With PBEsol on r²SCAN+rVV10 geometries, we obtain for a shorted capacitor of polar (Pca21) Hf0.5Zr0.5O2 (001) between W(110) electrodes (8 cation planes thick, ordered alloy, bcc W strained to fit the film, abrupt single-domain model, polarization counted from cubic fluorite, with La in place of all the outermost cations and 1/2 O removed for each outermost cation at its top interface, at the top electrode) (remark: the same calculation in r2SCAN+rVV10 missed its lab check; includes any change in the interface's bonding) a Φn(P away from electrode) − Φn(P toward electrode) of 0.64 eV.

With RPBE on r²SCAN+rVV10 geometries, we obtain for a tetragonal PbTiO₃(001) thin film (space group P4mm) with rhodium (001) top and bottom electrodes shorted together (17 cation planes thick, ending in TiO2, fcc Rh strained to fit the film, abrupt single-domain model) (remark: the same calculation in r2SCAN+rVV10 missed its lab check; carriers spilled into the film in r2SCAN+rVV10, so barriers and fields reflect a pinned band edge, not the interface; includes any change in the interface's bonding) a Φn(P away from electrode) − Φn(P toward electrode) of 0.88 eV.

Calculations on a tetragonal BaTiO₃(001) thin film (space group P4mm) with rhodium (001) top and bottom electrodes shorted together (17 cation planes thick, ending in BaO, fcc Rh strained to fit the film, abrupt single-domain model) with LDA on r²SCAN+rVV10 geometries (remark: the same calculation in r2SCAN+rVV10 missed its lab check; a band edge may be pinned at the Fermi level; includes any change in the interface's bonding) yield a Φn(P away from electrode) − Φn(P toward electrode) of -0.31 eV.

Calculations on an orthorhombic (Pca2_1) Hf₀.₅Zr₀.₅O₂(001) ferroelectric capacitor with Ti-terminated TiN(111) electrodes at zero bias (8 cation planes thick, ordered alloy, rock-salt TiN strained to fit the film, abrupt single-domain model, polarization counted from cubic fluorite, with Ti in place of all the outermost cations at its top interface, at the top electrode) with LDA on r²SCAN+rVV10 geometries (remark: the same calculation in r2SCAN+rVV10 missed its lab check; sensitive to spin; includes any change in the interface's bonding) yield a Φn(P away from electrode) − Φn(P toward electrode) of 0.53 eV.

Calculations on a short-circuited SrIrO₃(001)/wurtzite AlN(0001)/SrIrO₃(001) capacitor with SrO-terminated electrodes (cubic-phase perovskite SrIrO₃ strained onto a film of 8 cation planes, atomically abrupt contacts, single-domain state) with r²SCAN+rVV10 (remark: this method missed its lab check; an electrode reconstructed; carriers spilled into the film in r2SCAN+rVV10, so barriers and fields reflect a pinned band edge, not the interface; includes any change in the interface's bonding) yield a Φn(P away from electrode) − Φn(P toward electrode) of 3.02 eV, an electron barrier change ΔΦn upon switching, scaled to the thick-film limit (polarization away from the electrode minus toward it) of 3.46 eV and an effective screening length λ_eff of 0.113 Å.

Calculations on a shorted capacitor of wurtzite Al0.67Sc0.33N (0001) between Pt(111) electrodes (8 cation planes thick, ordered alloy with zigzag chains of the rarer cation, at -1% biaxial strain, fcc Pt strained to fit the film, abrupt single-domain model) with spin-polarized r²SCAN+rVV10 on geometries relaxed without spin (remark: the same calculation in r2SCAN+rVV10 missed its lab check; includes any change in the interface's bonding) yield a Φn(P away from electrode) − Φn(P toward electrode) of -0.36 eV.

With r²SCAN+rVV10, we obtain for a shorted parallel-plate capacitor made of (0001)-oriented WZ Al₀.₆₇Sc₀.₃₃N and (111)-oriented, titanium-terminated TiN electrodes (single-domain film of 10 cation layers, zigzag-chain ordering of the minority cation, abrupt interfaces, rocksalt TiN coherently strained to the film) (remark: this method missed its lab check; the electrode is strained by up to 5.6%; includes any change in the interface's bonding) a Φn(P away from electrode) − Φn(P toward electrode) of -1.09 eV, an electron barrier change ΔΦn upon switching, scaled to the thick-film limit (polarization away from the electrode minus toward it) of -1.02 eV and an effective screening length λ_eff of -0.042 Å.

With PBEsol on r²SCAN+rVV10 geometries, we obtain for a shorted capacitor of tetragonal (P4mm) BaTiO3 (001) between Pt(001) electrodes (13 cation planes thick, ending in TiO2, fcc Pt strained to fit the film, abrupt single-domain model) (remark: the same calculation in r2SCAN+rVV10 missed its lab check; carriers spilled into the film in r2SCAN+rVV10, so barriers and fields reflect a pinned band edge, not the interface; includes any change in the interface's bonding) a Φn(P away from electrode) − Φn(P toward electrode) of 0.47 eV.

Calculations on a shorted parallel-plate capacitor made of (0001)-oriented WZ AlN and (111)-oriented, carbon-terminated TaC electrodes (8-cation-layer monodomain film, abrupt interfaces, NaCl-type TaC strained to match) with PBEsol on r²SCAN+rVV10 geometries (remark: the same calculation in r2SCAN+rVV10 missed its lab check; includes any change in the interface's bonding) yield a Φn(P away from electrode) − Φn(P toward electrode) of -1.57 eV.

With r²SCAN+rVV10, we obtain for a shorted FeCAP made of (001)-oriented Pca21 Hf₀.₅Zr₀.₅O₂ and Mo(110) electrodes (thickness 8 cation planes, chemically ordered alloy, bcc-Mo strained in plane to the ferroelectric, atomically sharp interfaces, monodomain, polarization with respect to the cubic fluorite phase) (remark: this method missed its lab check; includes any change in the interface's bonding) a Φn(P away from electrode) − Φn(P toward electrode) of 0.22 eV, an electron barrier change ΔΦn upon switching, scaled to the thick-film limit (polarization away from the electrode minus toward it) of 0.23 eV and an effective screening length λ_eff of 0.018 Å.

With LDA on r²SCAN+rVV10 geometries, we obtain for a tetragonal PbTiO₃(001) thin film (space group P4mm) with platinum (001) top and bottom electrodes shorted together (17 cation planes thick, ending in TiO2, fcc Pt strained to fit the film, abrupt single-domain model, with Nb in place of all the outermost cations at its top interface, at the top electrode) (remark: the same calculation in r2SCAN+rVV10 missed its lab check; a band edge may be pinned at the Fermi level; includes any change in the interface's bonding) a Φn(P away from electrode) − Φn(P toward electrode) of -0.25 eV.

Calculations on a shorted metal/Al₀.₆₇Sc₀.₃₃N/metal structure ((0001)-oriented wurtzite film, Ru(0001) electrodes) (single-domain film 8 cation planes thick, atomically sharp interfaces, less abundant cation ordered in zigzag chains, hexagonal close-packed ruthenium strained to match the film) with LDA on r²SCAN+rVV10 geometries (remark: the same calculation in r2SCAN+rVV10 missed its lab check; includes any change in the interface's bonding) yield a Φn(P away from electrode) − Φn(P toward electrode) of -0.29 eV.

With PBEsol with a finer k-mesh on r²SCAN+rVV10 geometries, we obtain for the short-circuited Rh/o-ZrO₂/Rh heterostructure (polar Pca2_1 phase, all layers (111)-oriented) (monodomain ferroelectric 6 cation layers thick, fcc Rh strained to be commensurate with it, sharp interfaces, zero of polarization at cubic fluorite) (remark: the same calculation in r2SCAN+rVV10 missed its lab check; includes any change in the interface's bonding) a Φn(P away from electrode) − Φn(P toward electrode) of -0.10 eV.

Calculations on the short-circuited Pt/o-ZrO₂/Pt heterostructure (polar Pca2_1 phase, all layers (111)-oriented) (monodomain ferroelectric 6 cation layers thick, fcc Pt strained to be commensurate with it, sharp interfaces, zero of polarization at cubic fluorite) with PBEsol on r²SCAN+rVV10 geometries (remark: the same calculation in r2SCAN+rVV10 missed its lab check; includes any change in the interface's bonding) yield a Φn(P away from electrode) − Φn(P toward electrode) of 0.08 eV.

Calculations on a shorted FeCAP made of (111)-oriented Pca21 Hf₀.₅Zr₀.₅O₂ and Ru(0001) electrodes (6 cation planes thick, ordered alloy, hcp Ru strained to fit the film, abrupt single-domain model, polarization counted from cubic fluorite, with Nb in place of all the outermost cations and 1/2 O added for each outermost cation at its top interface, at the top electrode) with LDA on r²SCAN+rVV10 geometries (remark: the same calculation in r2SCAN+rVV10 missed its lab check; includes any change in the interface's bonding) yield a Φn(P away from electrode) − Φn(P toward electrode) of -0.29 eV.

With RPBE on r²SCAN+rVV10 geometries, we obtain for a short-circuited Al(111)/wurtzite GaN(0001)/Al(111) capacitor (8 cation planes thick, fcc Al strained to fit the film, single domain) (remark: the same calculation in r2SCAN+rVV10 missed its lab check; an electrode reconstructed; an interface reacted; sensitive to the k-mesh; includes any change in the interface's bonding) a Φn(P away from electrode) − Φn(P toward electrode) of -0.16 eV.

With PBEsol with a finer k-mesh on r²SCAN+rVV10 geometries, we obtain for a short-circuited Pt(111)/wurtzite Al₀.₈₆Sc₀.₁₄N(0001)/Pt(111) capacitor (single-domain ordered-alloy slab with 8 cation planes, minority cations forming zigzag chains, fcc platinum strained to fit the slab, atomically abrupt interfaces) (remark: the same calculation in r2SCAN+rVV10 missed its lab check; includes any change in the interface's bonding) a Φn(P away from electrode) − Φn(P toward electrode) of -0.20 eV.

With PBEsol with a finer k-mesh on r²SCAN+rVV10 geometries, we obtain for a shorted capacitor of polar (Pca21) Hf0.5Zr0.5O2 (001) between Zr-ended ZrN(111) electrodes (8 cation planes thick, ordered alloy, rock-salt ZrN strained to fit the film, abrupt single-domain model, polarization counted from cubic fluorite) (remark: the same calculation in r2SCAN+rVV10 missed its lab check; the electrode is strained by up to 6.7%; a band edge is near the Fermi level in r2SCAN+rVV10, so carriers may spill into the film; includes any change in the interface's bonding) a Φn(P away from electrode) − Φn(P toward electrode) of 0.56 eV.

With LDA on r²SCAN+rVV10 geometries, we obtain for a short-circuited metal-ferroelectric-metal capacitor of P4mm PbTiO₃(001) with SrO-terminated SrRuO₃(001) as the metal (17 cation planes thick, ending in TiO2, cubic perovskite SrRuO3 strained to fit the film, abrupt single-domain model, with Sn in place of all the outermost cations at its top interface, at the bottom electrode) (remark: the same calculation in r2SCAN+rVV10 missed its lab check; sensitive to spin; a band edge is near the Fermi level in r2SCAN+rVV10, so carriers may spill into the film; carriers spilled into the film in r2SCAN+rVV10, so barriers and fields reflect a pinned band edge, not the interface; includes any change in the interface's bonding) a Φn(P away from electrode) − Φn(P toward electrode) of 1.20 eV.

With PBEsol on r²SCAN+rVV10 geometries, we obtain for a short-circuited Rh(110)/wurtzite Al₀.₆₇Sc₀.₃₃N(0001)/Rh(110) capacitor (single-domain ordered-alloy slab with 8 cation planes, minority cations forming zigzag chains, fcc rhodium strained to fit the slab, atomically abrupt interfaces) (remark: the same calculation in r2SCAN+rVV10 missed its lab check; the electrode is strained by up to 5.0%; includes any change in the interface's bonding) a Φn(P away from electrode) − Φn(P toward electrode) of 0.83 eV.

With spin-polarized r²SCAN+rVV10 on geometries relaxed without spin, we obtain for a short-circuited Pt(111)/wurtzite Zn₀.₆₇Mg₀.₃₃O(0001)/Pt(111) capacitor (single-domain ordered-alloy slab with 8 cation planes, minority cations forming zigzag chains, fcc platinum strained to fit the slab, atomically abrupt interfaces) (remark: the same calculation in r2SCAN+rVV10 missed its lab check; includes any change in the interface's bonding) a Φn(P away from electrode) − Φn(P toward electrode) of -0.58 eV.

Calculations on a short-circuited LaNiO₃(001)/wurtzite AlN(0001)/LaNiO₃(001) capacitor with LaO-terminated electrodes (cubic-phase perovskite LaNiO₃ strained onto a film of 8 cation planes, atomically abrupt contacts, single-domain state) with r²SCAN+rVV10 (remark: this method missed its lab check; an electrode reconstructed; a band edge is near the Fermi level in r2SCAN+rVV10, so carriers may spill into the film; includes any change in the interface's bonding) yield a Φn(P away from electrode) − Φn(P toward electrode) of 4.41 eV, an electron barrier change ΔΦn upon switching, scaled to the thick-film limit (polarization away from the electrode minus toward it) of 5.48 eV and an effective screening length λ_eff of 0.179 Å.

Calculations on FE Hf₀.₅Zr₀.₅O₂(001) (Pca2_1) between Co-terminated CoSi₂(001) plates with no voltage across them (monodomain ordered-alloy film 8 cation layers thick, fluorite-type CoSi₂ strained into registry with it, atomically sharp interfaces, cubic fluorite taken as zero polarization) with LDA on r²SCAN+rVV10 geometries (remark: the same calculation in r2SCAN+rVV10 missed its lab check; the electrode is strained by up to 5.1%; includes any change in the interface's bonding) yield a Φn(P away from electrode) − Φn(P toward electrode) of -1.04 eV.